Calculated properties

Ti4VN4(001) surface [#87], 4.2 Å thick film by GGA-PBEsol → E_surf 1.8 J m-2
Ni2Zr3Ge4(010) surface [#12], 4.0 Å thick film by PET-OMat-S (machine-learned potential) → E_surf 1.4 J m-2
Ga2SbS4(100) surface [#87], 14.4 Å thick film by rMS-RPBEl (remark: doubtful: it includes the strain energy of another functional's geometry) → E_surf 0.0 J m-2
VWRu(100) surface [#129], 6.1 Å thick film by r2SCAN meta-GGA → E_surf 3.3 J m-2
KInGe2O6(001) surface [#15], 8.2 Å thick film by MACE-MPA-0 (machine-learned potential) → E_surf 1.0 J m-2
La2Pd6In(10-11) surface [#164], 15.5 Å thick film by HSE06 hybrid DFT (remark: doubtful: it includes the strain energy of another functional's geometry) → E_surf 1.1 J m-2
CaMgBi(100) surface [#139], 9.0 Å thick film by PET-OMat-S (machine-learned potential) → E_surf 0.6 J m-2
BaAgBiS3(100) surface [#11], 8.2 Å thick film by GGA-PBEsol → E_surf 0.5 J m-2
CaTi2WO8 [C2/m], (100) surface, 3.5 Å film by HSE06 hybrid DFT → E_surf 1.5 J m-2
CsScCdBr6(11-20) surface [#149], 10.5 Å thick film by GGA-PBEsol → E_surf 0.2 J m-2
ScCuOS(100) surface [#129], 12.6 Å thick film by r2SCAN meta-GGA (remark: doubtful: it includes the strain energy of another functional's geometry) → E_surf 1.0 J m-2
MgHf2O5(001) surface [#63], 15.5 Å thick film by MACE-MPA-0 (machine-learned potential) → E_surf 1.6 J m-2
CoAs2O6(10-11) surface [#162], 6.1 Å thick film by r2SCAN meta-GGA (remark: not the ground state) → E_surf 1.0 J m-2
ordered Ba0.5Sr0.5(10-10) surface [#164], 11.0 Å thick film by DFT-LDA (remark: doubtful: it includes the strain energy of another functional's geometry) → E_surf 0.4 J m-2
Mg3RhAg2 [P-3m1], (10-10) surface, 3.9 Å film by r²SCAN+D3(BJ)-ATM → E_surf 1.3 J m-2
Hf3TaMn4 [P4/mmm], (110) surface, 10.9 Å film by r2SCAN meta-GGA (remark: doubtful) → E_surf 1.8 J m-2